{"formula": "4H-SiC(0001), with one OH on each top Si atom", "case": "C atom (bonded to H, O and 2 C) of intact adsorbed AlMe2(OiPr), coverage 1.02 per nm²", "xc": "HSE06 ΔSCF on r2SCAN+rVV10 geometries", "remark": "its lab check passed, but had no case like this; an idealized termination", "BE(C 1s) relative to E_vac of the surface prior to adsorption (single-line experimental calibration) [eV]": 291.25, "C 1s chemical shift referenced to the substrate's own C 1s line [eV]": 3.40}
{"formula": "amorphous SiO2 with a surface fluorine density of 4.1 nm⁻²", "case": "C atom (bonded to H and 2 N; C-N 1.32 to 1.33 Å) of intact adsorbed 1,2,4-triazole, coverage 0.69 per nm²", "xc": "PBEsol ΔSCF on r2SCAN+rVV10 geometries", "remark": "its lab check passed, but had no case like this; one small patch, and a learned potential made the glass; the surface is metastable, as it has a lower form", "BE(C 1s) relative to E_vac of the surface prior to adsorption (single-line experimental calibration) [eV]": 293.60}